Calculated properties

| compound | space group | system | functional | remark | result |
|---|---|---|---|---|---|
| cubic boron nitride (BN) | F4̄3m | (110) antiphase domain boundary with a lateral shift, after sliding sideways from the ideal structure | HSE06 on r²SCAN geometries | not checked against measurements | planar fault energy 2969 mJ/m² |
| a vacancy of Se in free-standing monolayer PdSe2 (pentagonal) | - | - | dielectric-dependent range-separated hybrid r²SCAN | such values missed their lab check | transition level ε(1+/0) measured from the VBM 0.24 eV; donor ionization energy (1+/0) 2.56 eV; (+1/0) charge transition level relative to the vacuum level -6.06 eV; acceptor ionization energy (0/1-) 2.17 eV; transition level ε(0/1-) measured down from the CBM 0.64 eV; (0/-1) charge transition level relative to the vacuum level -4.13 eV |
| (101)-oriented α-cristobalite SiO₂ with 4.9 single surface silanol groups per square nanometer | - | etch step (*O)3SiBr + HF(g) + H2O(g) → (*O)2SiBrF + *OH + H2O(g) (HF breaking the Si-O back bond, with H2O as the proton's relay), 1.63 nm² cell | rev-vdW-DF2//r²SCAN+rVV10 | not checked against measurements; a better way to the gas may need less | desorption energy of the gas-phase product 0.70 eV |
| reaction of surface-bound H₂O with one chlorine adatom that leaves HCl and OH adsorbed on the Mo/N-terminated (001) face of beta-phase Mo₂N | - | - | harmonic transition-state theory on rev-vdW-DF2 | this method missed its lab check on barriers | log10 kb (s⁻¹ per site, unit coverages) at 300 °C 12.7 |
| ZrCl₄(ads) on β-Si₃N₄(0001), surface termination 6.0 NH₂/nm² + 6.0 NH/nm² | - | coverage 0.67 per nm², intact | r²SCAN+rVV10 | - | min. d(Zr–N), adsorbate Zr to surface N 2.38 Å; shortest H···Cl hydrogen-bond distance (surface N-H donor) 2.58 Å; largest-magnitude change in Zr-Cl bond length on adsorption (signed) 0.056 Å |
| amorphous phase of In-Ga-Zn-O with 1:2:1 cation stoichiometry | - | O atom (neighbours Ga at 1.82 Å (which has 4 O), Ga at 1.89 Å (5 O), In at 2.09 Å (5 O); 2.66 Å from the defect) at an O vacancy (charge 0; the missing O was bonded to 1 In, 2 Ga and 1 Zn; nearest metals Ga at 1.6 Å, In at 1.7 Å, Ga at 2.5 Å, Zn at 2.6 Å and In at 3.8 Å) | HSE06 ΔSCF on r²SCAN geometries | not checked against measurements; a learned potential made the glass | core-electron binding energy shift ΔCEBE of O 1s from the O mean in the defect-free film 0.23 eV |
| isolated neutral K–Co diatomic system | - | lowest electronic state found, relative to the separate atoms | scalar-relativistic CCSD(T) | not checked against measurements | interaction energy at a separation of 1.1 Å 40.15 eV; interaction energy at a separation of 1.2 Å 25.64 eV; interaction energy at a separation of 1.3 Å 16.31 eV; interaction energy at a separation of 1.4 Å 10.52 eV; interaction energy at a separation of 1.5 Å 7.083 eV; interaction energy at a separation of 1.6 Å 4.805 eV |
| CH₃NC(ads) → CH₂NC(ads) + H(ads) on the Ni(111) surface | - | - | harmonic transition-state theory on RPBE//rev-vdW-DF2 | - | log10 of the rate constant of the forward reaction in s⁻¹ at 200 °C -4.0; log10 of the rate constant of the forward reaction in s⁻¹ at 300 °C -1.4; log10 of the rate constant of the forward reaction in s⁻¹ at 400 °C 0.5; log10 kb (s⁻¹ per site, unit coverages) at 300 °C 3.0 |
| gas-phase electron–TaO(NH₂)₃ collision process yielding the Ta(NH₂)₃⁺ fragment ion, a neutral O atom and 2 free electrons | - | - | PBE0-D3(BJ)//ωB97X-D3(BJ) | not checked against measurements | reaction threshold energy from thermochemistry at 0 K 13.77 eV |
| gas-phase electron–PI₃ collision process yielding the PI₂⁺ fragment ion, a neutral I atom and 2 free electrons | - | - | ωB97M-V//ωB97X-D3(BJ) | not checked against measurements | reaction threshold energy from thermochemistry at 0 K 9.93 eV |
| hcp Ru (101̄3)[12̄10] symmetric tilt grain boundary containing Cl | - | substituting for Ru 1.3 Å from the boundary plane, one solute atom per 0.67 nm² | r²SCAN | this method missed its lab check | energy of the segregated solute minus that of the solute on a substitutional site in bulk Ru -1.41 eV |
| gas-phase dissociation i-Si4H10 → SiH(SiH3)2 + SiH3 | - | - | ωB97M-V//ωB97X-D3(BJ) | not checked against measurements | bond dissociation energy (BDE) at 0 K 3.18 eV |
| C | Fd-3m | Nb on C's site, charge +1, Nb relaxed off the site | GGA-PBEsol | from a small supercell, whose images affect the defect strongly | distance r(Nb–C) to the 3 nearest C atoms adjacent to Nb or to its site before relaxation 1.83 Å; longitudinal force constant between Nb and each of the 3 nearest C atoms neighboring it or its starting site 36.6 eV/Å²; distance r(Nb–C) to the 4th nearest C (counting atoms neighbouring Nb or its site before relaxation) 2.12 Å; Nb–C stretching force constant for the 4th nearest C among the neighbors of Nb and of its initial site 13.3 eV/Å² |
| aluminum nitride (AlN) | - | mercury on the aluminum site, net spin 2 μB at charge +1 and 1 μB at charge 0 | DD-r²SCAN | such values missed their lab check | emission FWHM at 0 K for electron capture in charge state +1 0.43 eV; FWHM at 0 K of the luminescence from hole capture by a centre of charge 0 0.40 eV |
| tetragonal Li₂Ca₂Ta₃O₁₀ | I4/mmm | r2SCAN structure | PBEsol + Boltzmann transport with a constant mean free path | the same calculation in r2SCAN missed its lab check; so anisotropic that a polycrystal's value can lie far from the mean; numerically unsure, as it hardly conducts in one direction | Hall carrier concentration nH at 295 K (from the magnitude of the mean RH) 0.255 ×10²² cm⁻³ |
| HfO₂:Al,V (6.25 and 6.25 cat%, respectively) in the monoclinic P21/c phase | - | stress-free, one quasi-random Hf28Al2V2O64 cell | r²SCAN | - | average clamped static dielectric constant 20.2; smallest principal component of the clamped static dielectric tensor 15.5; intermediate principal value of the clamped static dielectric tensor 22.0; largest principal static dielectric constant at fixed strain 23.2 |